crystal & case & method & remark & shortest bond length Al-O [Å] & longest bond length Al-O [Å] \\
\hline
pristine (0001) facet of α-phase Al$_{2}$O$_{3}$ & surface Al atom (bonded to 5 O; 1.5 Å below the adsorbate-free surface's top heavy atom; one of 2 alike) beside the adsorbed product of the step HfCl3* → HfCl2* + Cl* (earlier: HfCl4 dissociates at its bond to Cl), adsorbate coverage of 0.73 per nm² & r2SCAN+rVV10 & the product may have lower forms & 1.78 & 1.90 \\